Simulation summary

- ZrN (#225), unsupported (110) film with a thickness of 0.65 nm, made, 4 atomic layers: r²SCAN (remark: not checked against measurements; magnetic here, unlike the bulk, perhaps spuriously) per-atom excess energy E_exc vs. bulk (0 K) 0.650 eV/atom, (E − E_bulk)/A at 0 K (A the nominal surface area) 2.80 J/m²
- IrSi (#62), freestanding [100]-oriented nanowire, 0.95 nm in diameter,, 28 atoms per repeat, as Ir14Si14: RPBE on rescaled r2SCAN geometries (remark: not checked against measurements) per-atom excess energy E_exc vs. bulk (0 K) 0.654 eV/atom, (E − E_bulk)/A at 0 K (A the nominal surface area) 1.73 J/m²
- TiSi2 (#70), unsupported (001) film with a thickness of 0.21 nm, made, with a the shortest axis and c the longest, 1 atomic layer: PBEsol on rescaled r2SCAN geometries (remark: not checked against measurements) per-atom excess energy E_exc vs. bulk (0 K) 1.766 eV/atom, (E − E_bulk)/A at 0 K (A the nominal surface area) 2.17 J/m²
- Al (#225), freestanding [111]-oriented nanowire, 0.75 nm in diameter,, 19 atoms per repeat: r²SCAN (remark: not checked against measurements) per-atom excess energy E_exc vs. bulk (0 K) 0.641 eV/atom, (E − E_bulk)/A at 0 K (A the nominal surface area) 1.21 J/m²
- WC (#187), unsupported (11-20) film with a thickness of 0.44 nm, made, 3 atomic layers: RPBE on rescaled r2SCAN geometries (remark: not checked against measurements) per-atom excess energy E_exc vs. bulk (0 K) 1.076 eV/atom, (E − E_bulk)/A at 0 K (A the nominal surface area) 3.56 J/m²
- Al3Sc (#221), unsupported (111) film with a thickness of 0.71 nm, made, 3 atomic layers: r²SCAN (remark: not checked against measurements) per-atom excess energy E_exc vs. bulk (0 K) 0.416 eV/atom, (E − E_bulk)/A at 0 K (A the nominal surface area) 1.38 J/m²
- Co (#194), freestanding [2-1-10]-oriented nanowire, 1.27 nm in diameter,, 30 atoms per repeat: r2SCAN on rescaled PBEsol geometries (remark: not checked against measurements) per-atom excess energy E_exc vs. bulk (0 K) 0.537 eV/atom, (E − E_bulk)/A at 0 K (A the nominal surface area) 2.59 J/m²
- NiAl (#221), freestanding [100]-oriented nanowire, 0.91 nm in diameter,, 16 atoms per repeat, as Al8Ni8: r²SCAN (remark: not checked against measurements; magnetic here, unlike the bulk, perhaps spuriously) per-atom excess energy E_exc vs. bulk (0 K) 0.714 eV/atom, (E − E_bulk)/A at 0 K (A the nominal surface area) 2.23 J/m²
- IrAl (#221), freestanding [111]-oriented nanowire, 1.56 nm in diameter,, 74 atoms per repeat, as Al37Ir37: RPBE on rescaled r2SCAN geometries (remark: not checked against measurements) per-atom excess energy E_exc vs. bulk (0 K) 0.437 eV/atom, (E − E_bulk)/A at 0 K (A the nominal surface area) 1.99 J/m²
- NiSi2 (#225), unsupported (111) film with a thickness of 0.93 nm, made, 9 atomic layers, both faces Si-terminated and cut 0.78 Å above the next Ni layer: PBEsol on rescaled r2SCAN geometries (remark: not checked against measurements) per-atom excess energy E_exc vs. bulk (0 K) 0.212 eV/atom, (E − E_bulk)/A at 0 K (A the nominal surface area) 1.21 J/m²
- W (#229), unsupported (110) film with a thickness of 0.9 nm, made, 4 atomic layers: RPBE on rescaled r2SCAN geometries (remark: not checked against measurements) per-atom excess energy E_exc vs. bulk (0 K) 0.699 eV/atom, (E − E_bulk)/A at 0 K (A the nominal surface area) 3.10 J/m²
- Mo (#229), freestanding [110]-oriented nanowire, 1.27 nm in diameter,, 36 atoms per repeat: r²SCAN (remark: not checked against measurements) per-atom excess energy E_exc vs. bulk (0 K) 1.012 eV/atom, (E − E_bulk)/A at 0 K (A the nominal surface area) 3.28 J/m²
- RuSi (#221), freestanding [110]-oriented nanowire, 0.48 nm in diameter,, 6 atoms per repeat, as Ru3Si3: PBEsol on rescaled r2SCAN geometries (remark: not checked against measurements) per-atom excess energy E_exc vs. bulk (0 K) 1.770 eV/atom, (E − E_bulk)/A at 0 K (A the nominal surface area) 2.75 J/m²
- Os (#194), freestanding [2-1-10]-oriented nanowire, 0.44 nm in diameter,, 3 atoms per repeat: r²SCAN (remark: not checked against measurements; magnetic here, unlike the bulk, perhaps spuriously) per-atom excess energy E_exc vs. bulk (0 K) 3.145 eV/atom, (E − E_bulk)/A at 0 K (A the nominal surface area) 3.97 J/m²
- CoSi2 (#225), freestanding [100]-oriented nanowire, 1.04 nm in diameter,, 36 atoms per repeat, as Co12Si24: RPBE on rescaled r2SCAN geometries (remark: not checked against measurements) per-atom excess energy E_exc vs. bulk (0 K) 0.515 eV/atom, (E − E_bulk)/A at 0 K (A the nominal surface area) 1.67 J/m²
- Ni2Si (#62), unsupported (001) film with a thickness of 0.7 nm, made, 12 atomic layers, both faces Ni-terminated and cut 0.64 Å above the next Si layer: PBEsol on rescaled r2SCAN geometries (remark: not checked against measurements) per-atom excess energy E_exc vs. bulk (0 K) 0.441 eV/atom, (E − E_bulk)/A at 0 K (A the nominal surface area) 2.33 J/m²
- CoAl (Pm-3m), free-standing 0.66 nm diameter [110] nanowire, 12 atoms per repeat, as Al6Co6: RPBE on rescaled PBEsol geometries (remark: not checked against measurements) per-atom excess energy E_exc vs. bulk (0 K) 1.088 eV/atom, (E − E_bulk)/A at 0 K (A the nominal surface area) 2.46 J/m²
- Al3Ti (#139), freestanding [100]-oriented nanowire, 0.79 nm in diameter,, D022 structure, 12 atoms per repeat, as Al9Ti3: r²SCAN (remark: not checked against measurements; magnetic here, unlike the bulk, perhaps spuriously) per-atom excess energy E_exc vs. bulk (0 K) 1.042 eV/atom, (E − E_bulk)/A at 0 K (A the nominal surface area) 2.11 J/m²
- CuAl2 (#140), freestanding [100]-oriented nanowire, 0.6 nm in diameter,, 12 atoms per repeat, as Al8Cu4: PBEsol on rescaled r2SCAN geometries (remark: not checked against measurements; partly reconstructed from the ideal cut) per-atom excess energy E_exc vs. bulk (0 K) 0.960 eV/atom, (E − E_bulk)/A at 0 K (A the nominal surface area) 1.61 J/m²
- MoSi2 (I4/mmm), free-standing 0.45 nm thick (110) film, 2 atomic layers: PBEsol on rescaled r2SCAN geometries (remark: not checked against measurements) per-atom excess energy E_exc vs. bulk (0 K) 0.879 eV/atom, (E − E_bulk)/A at 0 K (A the nominal surface area) 2.40 J/m²
- Cu (#225), unsupported (100) film with a thickness of 2.32 nm, made, 13 atomic layers: r²SCAN (remark: not checked against measurements) per-atom excess energy E_exc vs. bulk (0 K) 0.105 eV/atom, (E − E_bulk)/A at 0 K (A the nominal surface area) 1.70 J/m²
- RhAl (#221), freestanding [100]-oriented nanowire, 0.58 nm in diameter,, 6 atoms per repeat, as Al3Rh3: r²SCAN (remark: not checked against measurements) per-atom excess energy E_exc vs. bulk (0 K) 1.425 eV/atom, (E − E_bulk)/A at 0 K (A the nominal surface area) 2.52 J/m²
- TiSi (Pnma), free-standing 0.42 nm diameter [100] nanowire, 6 atoms per repeat, as Ti3Si3: RPBE on rescaled r2SCAN geometries (remark: not checked against measurements; partly reconstructed from the ideal cut) per-atom excess energy E_exc vs. bulk (0 K) 1.842 eV/atom, (E − E_bulk)/A at 0 K (A the nominal surface area) 2.04 J/m²
- Ir (#225), unsupported (111) film with a thickness of 0.22 nm, made, 1 atomic layer: r²SCAN (remark: not checked against measurements; the relaxation wasn't fully converged; magnetic here, unlike the bulk, perhaps spuriously) per-atom excess energy E_exc vs. bulk (0 K) 2.080 eV/atom, (E − E_bulk)/A at 0 K (A the nominal surface area) 2.59 J/m²
- Ta (#229), freestanding [100]-oriented nanowire, 0.65 nm in diameter,, 6 atoms per repeat: r²SCAN (remark: not checked against measurements) per-atom excess energy E_exc vs. bulk (0 K) 1.854 eV/atom, (E − E_bulk)/A at 0 K (A the nominal surface area) 2.65 J/m²
- TiN (#225), unsupported (100) film with a thickness of 1.48 nm, made, 7 atomic layers: RPBE on rescaled r2SCAN geometries (remark: not checked against measurements) per-atom excess energy E_exc vs. bulk (0 K) 0.085 eV/atom, (E − E_bulk)/A at 0 K (A the nominal surface area) 1.05 J/m²
- MoP (#187), unsupported (10-10) film with a thickness of 3.08 nm, made, 22 atomic layers, unlike faces with the top one P-terminated: PBEsol on rescaled r2SCAN geometries (remark: not checked against measurements) per-atom excess energy E_exc vs. bulk (0 K) 0.140 eV/atom, (E − E_bulk)/A at 0 K (A the nominal surface area) 2.43 J/m²
- TaP (#109), unsupported (112) film with a thickness of 1.74 nm, made, 16 atomic layers, unlike faces with the top one Ta-terminated: r²SCAN (remark: not checked against measurements; magnetic here, unlike the bulk, perhaps spuriously) per-atom excess energy E_exc vs. bulk (0 K) 0.266 eV/atom, (E − E_bulk)/A at 0 K (A the nominal surface area) 2.35 J/m²
- TiAl (#123), freestanding [001]-oriented nanowire, 0.63 nm in diameter,, indices of the four-atom cell, 8 atoms per repeat, as Al4Ti4: PBEsol on rescaled r2SCAN geometries (remark: not checked against measurements) per-atom excess energy E_exc vs. bulk (0 K) 1.365 eV/atom, (E − E_bulk)/A at 0 K (A the nominal surface area) 2.19 J/m²
- Ru (#194), unsupported (10-10) film with a thickness of 0.94 nm, made, 8 atomic layers, both faces Ru-terminated and cut 0.78 Å above the next layer: RPBE on rescaled r2SCAN geometries (remark: not checked against measurements) per-atom excess energy E_exc vs. bulk (0 K) 0.506 eV/atom, (E − E_bulk)/A at 0 K (A the nominal surface area) 2.75 J/m²
- Au (#225), unsupported (100) film with a thickness of 0.41 nm, made, 2 atomic layers: PBEsol on rescaled r2SCAN geometries (remark: not checked against measurements) per-atom excess energy E_exc vs. bulk (0 K) 0.639 eV/atom, (E − E_bulk)/A at 0 K (A the nominal surface area) 1.23 J/m²
- NiSi (#62), unsupported (001) film with a thickness of 0.84 nm, made, 12 atomic layers, both faces Si-terminated and cut 0.59 Å above the next Ni layer: r²SCAN (remark: not checked against measurements) per-atom excess energy E_exc vs. bulk (0 K) 0.367 eV/atom, (E − E_bulk)/A at 0 K (A the nominal surface area) 2.06 J/m²